r2SCAN+rVV10 with PBEsol's Born charges and ε∞ run on anatase-phase TiO₂ in which cerium replaces 1 of the titanium atoms in 8 formula units, stress-free, space group Cmm2, the ideal anatase cell's axes a ≤ b, single domain at 0 K and fixed strain (remark: this method missed its lab check; a very soft mode makes the permittivity uncertain along one axis; functionals give different space groups; the cell is polar, so this may be a frozen ferroelectric's response) finished: directionally averaged static relative permittivity ε_r = 122, static κ along the a axis = 228, static relative permittivity along the b axis = 111, c-axis static κ = 25.2
r2SCAN+rVV10 run on tetragonal (P42/nmc) Hf0.5Zr0.5O2 with uncompensated vacancies on 1.56% of the O sites, stress-free, one quasi-random Hf16Zr16O63 cell (remark: this method missed its lab check; functionals disagree widely) finished: tr(ε^S)/3 (static, relative) = 60.9, smallest eigenvalue of the static ε_r tensor at zero strain change = 17.8, intermediate principal low-frequency dielectric constant at constant strain, ionic plus electronic = 81.1, largest principal static dielectric constant at fixed strain = 83.7
HSE run on Sc/W co-doped tetragonal HfO₂ (P42/nmc) with 6.25% Sc and 3.12% W on the cation sites, unstressed, disorder represented by a single Hf₂₉Sc₂WO₆₄ quasirandom cell (remark: the same calculation in r2SCAN+rVV10 missed its lab check; the tetragonal cell is distorted, and is tetragonal only on average; linear only in small fields; functionals disagree widely) finished: tr(ε^S)/3 (static, relative) = 28.5, smallest eigenvalue of the static ε_r tensor at zero strain change = 17.6, intermediate principal low-frequency dielectric constant at constant strain, ionic plus electronic = 30.9, largest principal static dielectric constant at fixed strain = 37.2
GGA-PBEsol run on HfO₂ with the monoclinic P21/c crystal structure, in-plane cell vectors of the polar phase's (011) plane scaled by -1% biaxial strain, own orientation of lowest energy (remark: not checked against measurements) finished: tr(ε^S)/3 (static, relative) = 21.8, static permittivity normal to the film (at fixed strain, with its long axis at about 45° to the film's normal, its twofold axis in the film's plane and the normal within its acute angle) = 18.5, direction-averaged optical permittivity = 4.95, smallest eigenvalue of the static ε_r tensor at zero strain change = 16.1, intermediate principal low-frequency dielectric constant at constant strain, ionic plus electronic = 22.5, largest principal static dielectric constant at fixed strain = 26.8
GGA-PBEsol run on charge-compensated Ga-doped tetragonal ZrO₂ (P42/nmc) with Ga on 12.5% of cation sites and vacancies on 3.12% of O sites, -2% biaxial strain relative to the polar phase's (001) plane, lowest-energy orientation for this phase, one Zr₂₈Ga₄O₆₂ SQS cell (remark: the same calculation in r2SCAN+rVV10 missed its lab check; the tetragonal cell is distorted, and is tetragonal only on average) finished: tr(ε^S)/3 (static, relative) = 30.1, zero-frequency relative permittivity along the film normal at constant strain, with the tetrad axis parallel to the normal = 25.9, smallest eigenvalue of the static ε_r tensor at zero strain change = 25.8, intermediate principal low-frequency dielectric constant at constant strain, ionic plus electronic = 29.7, largest principal static dielectric constant at fixed strain = 34.8
GGA-PBEsol run on Nd-substituted m-phase ZrO₂ (P21/c) with a Nd cation fraction of 6.25% and a compensating O-vacancy fraction of 1.56%, +2% biaxial strain relative to the polar phase's (001) plane, lowest-energy orientation for this phase, one Zr₃₀Nd₂O₆₃ SQS cell (remark: not checked against measurements) finished: tr(ε^S)/3 (static, relative) = 20.8, clamped out-of-plane static permittivity, with the long and twofold axes both in the film plane = 23.6, direction-averaged optical permittivity = 5.22, smallest eigenvalue of the static ε_r tensor at zero strain change = 17.7, intermediate principal low-frequency dielectric constant at constant strain, ionic plus electronic = 21.2, largest principal static dielectric constant at fixed strain = 23.6
r2SCAN+rVV10 run on Pca2₁ Hf₀.₅Zr₀.₅O₂ with 3.12% Ba on cation sites, compensated by vacancies on 1.56% of O sites, (111) film, equibiaxial strain +3%, one SQS realization, cell contents Zr₁₆Hf₁₅BaO₆₃ (remark: not checked against measurements) finished: tr(ε^S)/3 (static, relative) = 28.1, low-frequency dielectric constant along the growth direction at constant strain = 25.5, direction-averaged optical permittivity = 4.84, clamped static relative permittivity along a (long axis) = 22.3, static dielectric constant along b at fixed strain = 29.5, static dielectric tensor component ε_33 at fixed strain, with 3 along the polar axis c = 32.5
r2SCAN+rVV10 run on La-substituted m-phase HfO₂ (P21/c) with a La cation fraction of 18.8% and a compensating O-vacancy fraction of 4.69%, unstressed, disorder represented by a single Hf₂₆La₆O₆₁ quasirandom cell finished: tr(ε^S)/3 (static, relative) = 19.1, smallest eigenvalue of the static ε_r tensor at zero strain change = 17.0, intermediate principal low-frequency dielectric constant at constant strain, ionic plus electronic = 19.2, largest principal static dielectric constant at fixed strain = 21.1